K4Ni3O6 [P1] was studied in r2SCAN+U, where its enthalpy of formation equals -1.31 eV per atom.

Within r2SCAN+rVV10, Sr2CaAsN [Imma] is found to have an enthalpy of formation of -1.19 eV per atom.

Ag3Ta [I4/mmm, No. 139] (no spin) was studied in DFT (r2SCAN), where its enthalpy of formation equals 0.49 eV per atom.

Within DFT (r2SCAN), PoO2 [Fm-3m, No. 225] is found to have an enthalpy of formation of -1.02 eV per atom. In experiments on it, the formation enthalpy is -60 kcal/mol (298 K).

Within DFT (r2SCAN), AlMg5Ca5KSi12O36 [C2, No. 5] is found to have an enthalpy of formation of -3.15 eV per atom.

Zn2PI [I-42d] was studied in DFT (r2SCAN), where its enthalpy of formation equals -0.46 eV per atom.

Within DFT (r2SCAN), Pd3Ti2 [Cmcm, No. 63] is found to have an enthalpy of formation of -0.62 eV per atom.

Within r2SCAN+rVV10, CdAg2Br4 [Cmmm, No. 65] is found to have an enthalpy of formation of -0.69 eV per atom.

Within DFT (r2SCAN), V3GaC2 [P63/mmc] is found to have an enthalpy of formation of -0.60 eV per atom.

Within DFT (r2SCAN), Mg2Fe3Ga [P63/mmc] is found to have an enthalpy of formation of 0.02 eV per atom.

Zn3Sr4Si [Pmm2, No. 25] was studied in DFT (r2SCAN), where its enthalpy of formation equals -0.28 eV per atom.

Within r2SCAN+rVV10, Sn2InSb [I-42d, No. 122] is found to have an enthalpy of formation of 0.01 eV per atom.

MnTbSi [P4/nmm, No. 129] was studied in DFT (r2SCAN), where its enthalpy of formation equals -0.67 eV per atom.

Bi2Po3 [R-3m, No. 166] was studied in vdW-DF-cx, where its enthalpy of formation equals -0.12 eV per atom.

Ni3N [Pm-3m, No. 221] was studied in DFT (r2SCAN), where its enthalpy of formation equals 0.24 eV per atom. As measured, Ni3N (P6322) has a formation enthalpy of 0.85 kJ/mol (298 K).

Ga2Ni2Si [P-3m1, No. 164] was studied in DFT (r2SCAN), where its enthalpy of formation equals -0.40 eV per atom.